| compound | symmetry | theory | remark | result |
|---|---|---|---|---|
| tetragonal ZrO2 (001) with a cubic PtAl (100) overlayer | - | r²SCAN+rVV10 with HSE06 band edges | this method failed a lab check: a barrier's change between two metals on one substrate | φBn 1.63 eV; φBp 4.07 eV |
| La2ZrO5 | Pnma | DFT (r2SCAN) | - | ΔHf -3.74 eV/atom |
| WSe2 monolayer in contact with TaN (100) | - | r²SCAN+rVV10 with HSE06 band edges | this method failed a lab check: a barrier's change between two contacts, against spectra | φBn 0.429 eV; φBp 1.32 eV |
| orthorhombic MoO3 (100) with a tetragonal Ni2B (110) overlayer | - | r²SCAN+rVV10 with HSE06 band edges | this method failed a lab check: a barrier's change between two metals on one substrate | φBn 0.261 eV; φBp 2.94 eV |
| P42/mnm ZnF2(100) on P-3m1 HfSe2(0001) | - | r²SCAN+rVV10 with HSE06 band edges | - | valence band offset Ev(film) − Ev(substrate) -4.07 eV; conduction band offset Ec(film) − Ec(substrate) 1.09 eV |
| α-In2Se3 monolayer (octahedral In down) in contact with ZrSiSe | - | r²SCAN+rVV10 with HSE06 band edges | this method failed a lab check: a barrier's change between two contacts, against spectra | φBn -0.123 eV; φBp 1.66 eV |
| cubic Si (110) covered by half-Heusler TmNiSb (110) | - | r²SCAN+rVV10 | - | W_sep 2.23 J/m2; shortest nearest-neighbour distance across the interface 2.28 Å; interface dipole potential -1.28 eV |
| Fm-3m Ag(111) on Pbcn CaNb2O6(010), fit 2 | - | r²SCAN+rVV10 | this method failed a lab check: work of separation | W_sep 0.660 J/m2 |